Calculated properties

When N_O in the TiN(001)/m-HfO2(010)/TiN(001) stack with 7.5 excess O per nm² (1.5 Å from the electrode's outer plane at interface 1, at a site bonded to 1 Hf + 1 Ti, 9.4×10¹³ per cm²) is calculated with DFT (r2SCAN) (remark: one site in one model), the change in the electrode's Bader electron count caused by the defect is -0.42, the d_min of the N atom (bond to Ti) is 1.78 Å and the QTAIM atomic charge of N is -1.43 e.
When O-site Se in InGaZnO4 in P2/m (with its cations ordered, on the O site with 1 Ga + 3 In neighbours at a mean 2.15 Å, net spin 0 μB at charge +6 and 1 μB at charge +5, in a metastable form at charge +6) is calculated with HISS (remark: it has rearranged away from the named sites; the same atoms are lower as another defect; one charge is never the lowest (negative U); an unsure charge correction; one vibration describes it poorly; from an extrapolated curve; such values missed their lab check), the Huang–Rhys factor S for relaxation in charge state +5 from the geometry of charge state +6 is 97.
When an O atom (bonded to 1 In and 2 Ga; 2.51 Å from the defect) at an O vacancy holding two H (charge 0; as two H on metals; the missing O was bonded to 3 In; nearest metals In at 2.0 Å, In at 2.2 Å, In at 2.3 Å, Ga at 3.0 Å and Zn at 3.1 Å) in amorphous mixed oxide of indium, gallium and zinc in the atomic proportions 4:2:3 is calculated with DFT (r2SCAN) (remark: such values missed their lab check; a learned potential made the glass), the nuclear quadrupole coupling constant C_Q of ¹⁷O is 4.16 MHz and the asymmetry parameter of the nuclear quadrupole interaction is 0.54.
When W2NiP3 in C2/m (r2SCAN structure, axes b < c < a) is calculated with LAK + Boltzmann transport with a constant relaxation time (remark: the same calculation in r2SCAN missed its lab check on Hall coefficients for a constant mean free path), the direction-averaged ordinary low-field Hall coefficient RH at 295 K (negative for electrons) is 1.12 ×10⁻¹⁰ m³/C.
When Al-site Ge in rhombohedral AlF3 is calculated with r²SCAN with HSE06 band edges (remark: this method missed its lab check on levels), the ZPL position for hole capture by a center of charge -1 is 6.52 eV, the dFC (hole capture, initial charge state -1) is 2.23 eV, the ⟨ħω⟩ (h⁺ capture, initial q = -1) is 63 meV, the lower bound on the electron–phonon coupling strength (Huang–Rhys S) for hole capture at defect charge -1 is 35.5, the classical energy barrier for hole capture by multiphonon emission at charge -1 is 2.07 eV and the emission linewidth at 300 K for hole capture by the -1 charge state is 0.96 eV.
We ran transition-state theory on rev-vdW-DF2//r²SCAN+rVV10 on the reaction HfCl4 → HfCl3* + Cl* at a full inhibitor layer of ethanol (bound by EtOH → C2H5O* + ½ H2; 5.9 per nm²) on pristine Mo(110) (1.54 nm² cell, gas at 10 Pa) (remark: not checked against measurements; a higher saddle may lie on the way; from a constrained structure, not a true saddle; includes a rearrangement of the surface; the inhibitors move aside, over an unknown barrier; the top may be a constrained point on the way into the layer; with estimated vibrations) and found that its log10[k(250 °C)/s⁻¹] for the adsorbed precursor state reacting is 2.4.
We ran r²SCAN+rVV10 on bis(ethylcyclopentadienyl)ruthenium adsorbed on a full inhibitor layer of (dimethylamino)trimethylsilane (bound by SiMe3(NMe2) + H* → SiC3H9* + C2H7N; 3.9 per nm²), less one molecule per cell, on amorphous Ta2O5 with 4.7×10¹⁴ OH/cm² (1.27 nm² cell) (remark: crowded by its periodic images; one patch of a glass that a learned potential made; the slab has a lower form) and found that its interatomic distance of the closest molecule–inhibitor hydrogen–hydrogen pair is 2.13 Å, its height of the precursor Ru atom above the topmost heavy atom of the undisturbed layer is 2.5 Å and its q_Bader of the adsorbed molecule is -0.01 e.
We ran r²SCAN with spin–orbit coupling + Boltzmann transport with a constant mean free path on BaCuSb in P63/mmc (r2SCAN structure) (remark: not checked against measurements; without dispersion, so weakly bound layers or chains may lie too far apart; its Fermi surface is small, so slight doping could change this greatly; it has a gap, or nearly one, in some functional, so may be no metal) and found that its transverse orbital magnetoresistance Δρ/ρ at Bλ = 100 T nm (averaged over three axes) is 3.0 %, its transverse orbital magnetoresistance Δρ/ρ at Bλ = 1000 T nm (averaged over three axes) is 200 %, its longitudinal Lorentz-force magnetoresistance Δρ/ρ0 (three-axis mean, B × mean free path = 100 T nm) is 0.12 % and its longitudinal Lorentz-force magnetoresistance Δρ/ρ0 (three-axis mean, B × mean free path = 1000 T nm) is 1.9 %.
When a theta-Al2O3 (010) slab model (space group C2/m, 12 cation layers, no substrate) (indexed on a 11.8 × 2.9 × 5.6 Å cell, bare) is calculated with r²SCAN+rVV10 (remark: not checked against measurements), the average bond distance in metal layer 7 counting from the face with the higher vacuum energy is 1.850 Å, the average bond distance in metal layer 8 counting from the face with the higher vacuum energy is 1.850 Å, the average bond distance in metal layer 9 counting from the face with the higher vacuum energy is 1.850 Å, the average bond distance in metal layer 10 counting from the face with the higher vacuum energy is 1.848 Å, the average bond distance in metal layer 11 counting from the face with the higher vacuum energy is 1.811 Å and the average bond distance in metal layer 12 counting from the face with the higher vacuum energy is 1.764 Å.
When the reaction O-H* + IiPr → O* and (IiPr·H)* (IiPr = 1,3-diisopropylimidazol-2-ylidene) on methyl-terminated amorphous SiO2 with residual OH (2.8 Si-CH3 and 1.4 OH per nm²), a model of SiOCH (1.45 nm² cell, gas at 10 Pa) is calculated with transition-state theory on rev-vdW-DF2//r²SCAN+rVV10 (remark: this method missed its lab check on sticking probabilities; no saddle was found; one patch of a glass that a learned potential made; the product can fall back, so it assumes a further step that takes 1 s; the slab may have a lower form), the common logarithm of the net per-site reaction rate in s⁻¹ at 150 °C, competition from other reactions ignored is 2.1, the common logarithm of the net per-site reaction rate in s⁻¹ at 250 °C, competition from other reactions ignored is -1.2, the common logarithm of the net per-site reaction rate in s⁻¹ at 350 °C, competition from other reactions ignored is -3.4 and the common logarithm of the net per-site reaction rate in s⁻¹ at 450 °C, competition from other reactions ignored is -5.0.
We ran ωB97M-V/SMD//B3LYP-D4 on the aqueous oxidation of the Ge-Si bond of Ge(SiH3)(OH)2-SiH3 (a cluster model of SiGe) by HO2⁻ (3 further explicit waters, etchant at 1 mol/L, multistep oxidation) (remark: this method missed its lab check) and found that its Gibbs energy of the fourth transition state relative to the separated reactants (Ge-O forms and O-O breaks, 25 °C) is 23.7 kJ/mol and its free energy of the product complex with respect to the isolated reactants at 25 °C is -460.3 kJ mol⁻¹.
We ran r²SCAN-D4//ωB97X-D3(BJ) on the gas-phase ion-pair formation e⁻ + GeH2(PMe3) → GeH(PMe3)⁺ + H⁻ + e⁻ (remark: not checked against measurements) and found that its 0 K thermochemical threshold energy is 8.48 eV.
When an Y-site vacancy in bixbyite Y2O3 (charge 0, spin 1/2, on the Y site with 6 O at a mean 2.28 Å, about C2 symmetry, nucleus: O with 4 Y at 2.29 to 2.31 Å, 2.87 Å from the atom with the most spin, mean of 2 alike) is calculated with r²SCAN on HSE06 geometries (remark: in a test radical the isotropic part was over 25% off the all-electron value), the ¹⁷O isotropic hyperfine coupling constant is -4.91 MHz and the axial component of the ¹⁷O hyperfine tensor, (A∥ − A_iso)/2 is -4.27 MHz.
When N on O's site next to a vacancy of O in HfSiO4 in I41/amd (charge +2, spin 1/2, about Cs symmetry, nucleus: N with 1 Si at 1.77 Å and 2 Hf at 2.20 to 2.26 Å, part of the defect and with the most spin) is calculated with hybrid DFT (HSE06), the ¹⁴N isotropic hyperfine coupling constant is 26.0 MHz, the dipolar hyperfine coupling T of ¹⁴N (A∥ = A_iso + 2T) is 39.4 MHz, the ¹⁴N nuclear quadrupole coupling constant is 5.29 MHz, the nuclear quadrupole coupling asymmetry η is 0.42, the spin-up minus spin-down electron count in the atom's Voronoi cell is 0.870 electrons and the integrated s spin density inside the atomic PAW sphere is 0.020 electrons.
We ran PW6B95-D3(BJ)//ωB97X-D3(BJ) on the product-side complex on the gas-phase ligand-exchange pathway from AlH(CH3)2 + BCl3 to AlH(CH3)Cl + BCl2CH3 (singlet) (remark: not checked against measurements) and found that its 298 K enthalpy referenced to the isolated reactants is -214.3 kJ mol⁻¹.
We ran optB88-vdW//r²SCAN+rVV10 on the reaction Si-H* + Mo(NMe2)4 → Si-Mo(NMe2)3* + HNMe2 (Mo(NMe2)4 = tetrakis(dimethylamido)molybdenum) on Si(100)-(2×1):H with one H per dimer atom (1.18 nm² cell) (remark: r2SCAN+rVV10 missed its lab check on barriers; a higher saddle may lie on the way; an electron probably moves on adsorption) and found that its Ea from the adsorbed state is 0.78 eV.
We ran r²SCAN+rVV10 on the band of the symmetric N-H stretch of hydrogen-bonded NH2 bonded to Si (one mode per cell) at the reacting site before the step N-MoF5* + NH3 → N-MoF4(NH2)* + HF (earlier: MoF6 binds at N-H and loses F as HF; one surface proton had also moved) on (0001)-oriented β-Si3N4 with 6.0 NH2 and 6.0 NH surface species per nm² (1.5 nm² cell) (remark: such values missed their lab check in r2SCAN+rVV10; rough for a hydrogen-bonded group) and found that its anharmonic wavenumber ν̃_anh (Morse approximation) is 3328 cm⁻¹.
We ran DFT (r2SCAN) on Ti_Pt at the unstable stacking fault along the 1/6[11-2] slip path on (111) in Pt in Fm-3m (remark: not checked against measurements; the reference site may not be converged) and found that its segregation energy at the site closest to the fault plane (negative = bound) is 0.017 eV, its E_seg at the most stable site near the fault, negative for binding is -0.059 eV and its change in fault energy per 1% of sites, estimated for a dilute random solid solution is -5.1 mJ/m².
We ran HSE06 on r²SCAN+rVV10 geometries on a Pca2_1 Hf0.5Zr0.5O2 (011) slab in vacuum (4 cation layers) (polar axis c, Hf and Zr in alternate planes, bare) (remark: not checked against measurements; it may have no barrier to the lower form; only metastable) and found that its vacuum-level shift on going from the negatively to the positively polarised face is -0.54 eV.
We ran transition-state theory on optB88-vdW//r²SCAN+rVV10 on the reaction SiMe3(NHSiMe3) → hmds* + H* (by N-H scission; SiMe3(NHSiMe3) = hexamethyldisilazane) on bare Cu(111) (0.88 nm² cell, gas at 10 Pa) (remark: r2SCAN+rVV10 missed its lab check on sticking probabilities; assumes that the H is carried off; crowded by its periodic images; with estimated vibrations) and found that its common logarithm of the net per-site reaction rate in s⁻¹ at 150 °C, competition from other reactions ignored is -12.2, its common logarithm of the net per-site reaction rate in s⁻¹ at 250 °C, competition from other reactions ignored is -10.0, its common logarithm of the net per-site reaction rate in s⁻¹ at 350 °C, competition from other reactions ignored is -8.5 and its common logarithm of the net per-site reaction rate in s⁻¹ at 450 °C, competition from other reactions ignored is -7.4.
When wurtzite-type ZnO with lithium substituted on 8.33% and indium on 8.33% of the cation sites (stress-free, one quasi-random Zn40Li4In4O48 cell, lowest unconstrained path found for polarization reversal in 48 formula units) is calculated with DFT-PBEsol (remark: not checked against measurements), the polarisation switching barrier is 46.7 meV per formula unit.
When L12 Ni3Sn in Pm-3m (r2SCAN structure) is calculated with hybrid DFT (HSE06), the average Fermi velocity is 4.01 ×10⁵ m/s.
When an extra copper atom in amorphous hydrogenated silicon carbide (a-SiC:H) with H content of 42% (charge -1, Fermi level at mid-gap, mean over cells' lowest sites) is calculated with DFT (r2SCAN) (remark: not checked against measurements; the glass is a bond-switching model), the solution energy with bulk copper as the reference state is 1.68 eV and the solution energy relative to an isolated Cu atom is -2.22 eV.
When HfO2 (polar orthorhombic Pca2₁) doped with Gd on 6.25% of the cation sublattice and charge-balanced by vacancies on 1.56% of O sites ((111) film at +3% biaxial strain, one quasi-random Hf30Gd2O63 cell) is calculated with DFT-PBEsol (remark: not checked against measurements), the lattice parameter a is 5.310 Å, the unit-cell dimension along the b axis is 5.107 Å and the unit-cell edge c is 5.117 Å.
We ran a collision-limit estimate on r²SCAN-D4//PBE0-D3(BJ) on the gas-phase reaction SiH3(OPh) → SiH3 + OPh (remark: not checked against measurements) and found that its log10 of the upper limit to the high-pressure-limit rate constant (s⁻¹) at 200 °C is -20.7, its log10 of the upper limit to the high-pressure-limit rate constant (s⁻¹) at 300 °C is -13.8 and its log10 of the upper limit to the high-pressure-limit rate constant (s⁻¹) at 400 °C is -9.0.
We ran HSE06 on r²SCAN+rVV10 geometries on ZrO2 (polar orthorhombic Pca2₁) doped with Sc on 6.25% of the cation sublattice and charge-balanced by vacancies on 1.56% of O sites (clamped to the polar phase's (001) plane at -3% biaxial strain, in its own lowest orientation, one quasi-random Zr30Sc2O63 cell) (remark: not checked against measurements) and found that its relative energy with respect to the ferroelectric Pca2_1 film is -56.8 meV per formula unit.
We ran r²SCAN with HSE06 band edges on Zr-site Rh in monoclinic ZrO2 (with the pure elements as reservoirs) (remark: not checked against measurements) and found that its defect formation energy E^f for a mid-gap Fermi level is 9.50 eV and its stable charge state q at midgap EF is -1 e.
When polar orthorhombic (space group No. 29) ZrO2 co-substituted with Y (6.25% of cation sites) and Gd (6.25% of cation sites) plus compensating O-site vacancies (3.12% of O sites) (stress-free, one quasi-random Zr28Y2Gd2O62 cell, single domain, axis 1 the long one and 3 along the polarization as counted from fluorite) is calculated with hybrid DFT (HSE06) (remark: not checked against measurements; a more distorted form of the stress-free polar phase is lower), the piezoelectric coefficient d33 is -0.8 pm/V, the piezoelectric coefficient d31 is -0.9 pm/V, the piezoelectric coefficient d32 is -2.3 pm/V, the piezoelectric coefficient d15 is -0.7 pm/V, the piezoelectric coefficient d24 is 9.9 pm/V and the effective piezoelectric coefficient d33,f of a clamped film along c is -1.86 pm/V.
When Zr at the Cu(111)/α-quartz SiO2(0001) coincidence interface with O-terminated SiO2 (most stable site, one solute atom per 0.66 nm², matched at 4:1 surface cells, rotated by 0°, SiO2 strained by 2.8% and 2.8%) is calculated with DFT (r2SCAN) (remark: an idealized interface, with no sites tried inside the SiO2), the distance from the Zr solute to the nearest O atom is 1.92 Å, the distance from the Zr solute to the nearest Cu atom is 2.53 Å, the net Bader charge of the Zr solute is 2.36 e and the Voronoi atomic volume of segregated Zr is 12.7 Å^3.
When the gas-phase dissociation CuCl(py) → CuCl + pyridine (py: pyridine) is calculated with PBE0-D3(BJ)//ωB97X-D3(BJ) (remark: not checked against measurements), the D_0 is 1.93 eV.
We ran scalar-relativistic r²SCAN on the nitrogen–manganese neutral-atom pair in isolation (lowest electronic state found, spin-unrestricted) and found that its N↑ − N↓ at 0.125 Å separation is 2, its N↑ − N↓ at 0.15 Å separation is 2, its N↑ − N↓ at 0.2 Å separation is 0.00, its N↑ − N↓ at 0.25 Å separation is 0.00, its N↑ − N↓ at 0.3 Å separation is 0.00 and its N↑ − N↓ at 0.35 Å separation is 0.00.
We ran ωB97X-D3(BJ) on gaseous Ta(OMe)2⁺ (triplet, cation of: dimethoxotantalum) (remark: a ground state's spin is unsure) and found that its q_Hirshfeld(Ta) is 0.96 e, its partial charge on each coordinated methoxy group in the Hirshfeld scheme is 0.02 e, its net Hirshfeld spin population at the Ta site is 1.94 and its integrated Hirshfeld spin density on each methoxo ligand is 0.03.